Simulation summary

When the reaction Ru(dmbd)(CO)3* → Ru(CO)3* + dmbd* on Ru(0001) precovered with 7.5 NH per nm² (1.59 nm² cell, dmbd: 2,3-dimethylbutadiene) is calculated with harmonic transition-state theory on r2SCAN+rVV10//rev-vdW-DF2 (remark: the same calculation in rev-vdW-DF2 missed its lab check on clean surfaces' barriers; a ligand is bound by another atom than usual; the layer has a lower arrangement that the search missed; a lower path may have been missed; only an estimate, as no saddle converged; may be too fast, as any rise to the separated fragments isn't counted), the lg(k_fwd/s⁻¹) at 200 °C is -0.3, the lg(k_fwd/s⁻¹) at 300 °C is 2.4 and the lg(k_fwd/s⁻¹) at 400 °C is 4.3. We ran harmonic transition-state theory on r2SCAN+rVV10//rev-vdW-DF2 on the reaction Ir(MeCp)(chd)* → Ir(cyclo[C(CH2)CHCHCHCH])(chd)* + H* on Ir(211) precovered with 1.6 (MeCp) per nm² (1.82 nm² cell, chd: 1,3-cyclohexadiene) (remark: the same calculation in rev-vdW-DF2 missed its lab check on clean surfaces' barriers; an adsorbate's ring lies on the surface, and has nearly left its metal; may be too fast, as any rise to the separated fragments isn't counted) and found that its lg(k_fwd/s⁻¹) at 200 °C is 3.8, its lg(k_fwd/s⁻¹) at 300 °C is 5.6 and its lg(k_fwd/s⁻¹) at 400 °C is 6.9. When the reaction CH2NH2* → CH2* + NH2* on Al-terminated NiAl(100) is calculated with harmonic transition-state theory on optB88-vdW//rev-vdW-DF2 (remark: the same calculation in rev-vdW-DF2 missed its lab check on barriers), the lg(k_fwd/s⁻¹) at 200 °C is 2.4, the lg(k_fwd/s⁻¹) at 300 °C is 4.5, the lg(k_fwd/s⁻¹) at 400 °C is 6.0 and the log10 of the reverse rate coefficient in s⁻¹ per surface site at 300 °C, for unit coverages of the reacting species is -7.7. When the reaction MoO2Br2* + SiCl3* → MoO2Br* + SiBrCl3* on Mo/Si-terminated tetragonal MoSi2(110) is calculated with harmonic transition-state theory on RPBE//rev-vdW-DF2, the lg(kf/s⁻¹) at 200 °C, site-normalised, unit coverages is 4.7, the lg(kf/s⁻¹) at 300 °C, site-normalised, unit coverages is 6.2, the lg(kf/s⁻¹) at 400 °C, site-normalised, unit coverages is 7.2 and the log10 of the reverse rate coefficient in s⁻¹ per surface site at 300 °C, for unit coverages of the reacting species is 9.0. We ran harmonic transition-state theory on optB88-vdW//rev-vdW-DF2 on the dissociation of adsorbed HCOOH into adsorbed COOH and H on CO-precovered Mo(110) (7.1 CO per nm²) (slab cell with a surface area of 1.12 nm²) (remark: the same calculation in rev-vdW-DF2 missed its lab check on clean surfaces' barriers; the barrier may be too high, as the path starts above the reactants' lowest state) and found that its lg(k_fwd/s⁻¹) at 200 °C is 9.6, its lg(k_fwd/s⁻¹) at 300 °C is 10.2, its lg(k_fwd/s⁻¹) at 400 °C is 10.7 and its log10 of the reverse rate coefficient in s⁻¹ per surface site at 300 °C, for unit coverages of the reacting species is 5.0. We ran harmonic transition-state theory on RPBE//rev-vdW-DF2 on the reaction AlH3(N(CH3)3)* → AlH2(N(CH3)3)* + H* on Al/Cu-terminated η2-CuAl(001) (axes b < c < a) and found that its lg(k_fwd/s⁻¹) at 200 °C is 6.9, its lg(k_fwd/s⁻¹) at 300 °C is 8.0, its lg(k_fwd/s⁻¹) at 400 °C is 8.8, its log10 of the reverse rate coefficient in s⁻¹ per surface site at 300 °C, for unit coverages of the reacting species is 9.4 and its log10 of the reactive sticking probability at 300 °C is -0.1. When scission of surface-bound CHCH(CH)O into surface-bound CHCHO and CH on Rh(100) is calculated with harmonic transition-state theory on optB88-vdW//rev-vdW-DF2 (remark: the same calculation in rev-vdW-DF2 missed its lab check on barriers), the lg(k_fwd/s⁻¹) at 200 °C is 8.6, the lg(k_fwd/s⁻¹) at 300 °C is 9.5, the lg(k_fwd/s⁻¹) at 400 °C is 10.1 and the log10 of the reverse rate coefficient in s⁻¹ per surface site at 300 °C, for unit coverages of the reacting species is -4.9. When cyclo[C(CHO)CHCHCHCH]* + * → cyclo[C(CO)CHCHCHCH]* + H* over Pt(111) is calculated with harmonic transition-state theory on RPBE//rev-vdW-DF2, the lg(k_fwd/s⁻¹) at 200 °C is 10.6, the lg(k_fwd/s⁻¹) at 300 °C is 11.2, the lg(k_fwd/s⁻¹) at 400 °C is 11.6 and the log10 of the reverse rate coefficient in s⁻¹ per surface site at 300 °C, for unit coverages of the reacting species is 3.9. We ran harmonic transition-state theory on RPBE//rev-vdW-DF2 on the reaction SiClN(C(CH3)(NCH3))(CH3)* → SiN(C(CH3)(NCH3))(CH3)* + Cl* on Ni/Si-terminated NiSi(010) (axes b < a < c) and found that its lg(k_fwd/s⁻¹) at 200 °C is 10.5, its lg(k_fwd/s⁻¹) at 300 °C is 11.0, its lg(k_fwd/s⁻¹) at 400 °C is 11.4 and its log10 of the reverse rate coefficient in s⁻¹ per surface site at 300 °C, for unit coverages of the reacting species is 6.1. When the reaction CoCp(CO)2* → Co(cyclo[CCHCHCHCH])(CO)2* + H* on Si-terminated CoSi2(111) precovered with 8.1 Cl per nm² (slab cell with a surface area of 1.49 nm²) is calculated with harmonic transition-state theory on rev-vdW-DF2 (remark: this method missed its lab check on clean surfaces' barriers; the surface itself rearranges; the layer rearranges into a higher form than its reference, and a lower one may exist; may be too fast, as any rise to the separated fragments isn't counted), the lg(k_fwd/s⁻¹) at 200 °C is -12.8, the lg(k_fwd/s⁻¹) at 300 °C is -8.6, the lg(k_fwd/s⁻¹) at 400 °C is -5.6 and the log₁₀ of the reaction probability per gas-surface collision at 300 °C, without blocking by the layer is -21.6. When the elementary step Al(N(CH3)2)(CH3O)* → Al(CH3O)* + N(CH3)2* on Al-terminated D0_23 ZrAl3(110) is calculated with harmonic transition-state theory on r2SCAN+rVV10//rev-vdW-DF2 (remark: the same calculation in rev-vdW-DF2 missed its lab check on barriers), the lg(k_fwd/s⁻¹) at 200 °C is 3.1, the lg(k_fwd/s⁻¹) at 300 °C is 4.9, the lg(k_fwd/s⁻¹) at 400 °C is 6.2 and the log10 of the reverse rate coefficient in s⁻¹ per surface site at 300 °C, for unit coverages of the reacting species is 4.9. We ran harmonic transition-state theory on rev-vdW-DF2 on the reaction Al(CH3CH(CH2)CH3)(Me-amd)* → Al(CH3CH(CH2)CH3)* + Me-amd* on Al/Cu-terminated θ-CuAl2(101) (Me-amd: N,N'-dimethylacetamidinate) (remark: this method missed its lab check on barriers; DFT didn't follow the whole path) and found that its lg(k_fwd/s⁻¹) at 200 °C is 4.2, its lg(k_fwd/s⁻¹) at 300 °C is 5.5, its lg(k_fwd/s⁻¹) at 400 °C is 6.5 and its log10 of the reverse rate coefficient in s⁻¹ per surface site at 300 °C, for unit coverages of the reacting species is 8.4. When H2* + Cl* → HCl* + H* on Mo5Si3 (110), Si-terminated surface is calculated with harmonic transition-state theory on optB88-vdW//rev-vdW-DF2 (remark: the same calculation in rev-vdW-DF2 missed its lab check on barriers), the lg(kf/s⁻¹) at 200 °C, site-normalised, unit coverages is -5.1, the lg(kf/s⁻¹) at 300 °C, site-normalised, unit coverages is -2.6, the lg(kf/s⁻¹) at 400 °C, site-normalised, unit coverages is -0.8 and the log10 of the reverse rate coefficient in s⁻¹ per surface site at 300 °C, for unit coverages of the reacting species is 7.4. When the surface reaction Hf(NH2)(HF)F_ads → Hf(NH2)F_ads + HF_ads at the Hf/N-terminated (100) surface of HfN is calculated with harmonic transition-state theory on RPBE//rev-vdW-DF2 (remark: freeing the products takes more than this barrier; a reactant or product has no intact minimum), the lg(k_fwd/s⁻¹) at 200 °C is 11.6, the lg(k_fwd/s⁻¹) at 300 °C is 11.8 and the lg(k_fwd/s⁻¹) at 400 °C is 12.0. When SiH3CH3* → SiH2CH3* + H* on I-precovered, Si-terminated Mo3Si(110) (5.9 I/nm²) (slab cell with a surface area of 1.35 nm²) is calculated with harmonic transition-state theory on optB88-vdW//rev-vdW-DF2 (remark: the same calculation in rev-vdW-DF2 missed its lab check on clean surfaces' barriers; the layer rearranges into a higher form than its reference, and a lower one may exist; getting through the layer probably has a higher barrier), the lg(k_fwd/s⁻¹) at 200 °C is 4.0, the lg(k_fwd/s⁻¹) at 300 °C is 5.1, the lg(k_fwd/s⁻¹) at 400 °C is 5.9, the log10 of the reverse rate coefficient in s⁻¹ per surface site at 300 °C, for unit coverages of the reacting species is 11.6 and the log₁₀ of the reaction probability per gas-surface collision at 300 °C, without blocking by the layer is -7.2. We ran harmonic transition-state theory on optB88-vdW//rev-vdW-DF2 on SiH2F* scission to SiH2* + F* on Si-terminated ZrSi2 (021) (axis convention c < a < b) (remark: the same calculation in rev-vdW-DF2 missed its lab check on barriers) and found that its lg(k_fwd/s⁻¹) at 200 °C is 4.5, its lg(k_fwd/s⁻¹) at 300 °C is 5.9, its lg(k_fwd/s⁻¹) at 400 °C is 6.8 and its log10 of the reverse rate coefficient in s⁻¹ per surface site at 300 °C, for unit coverages of the reacting species is 5.4.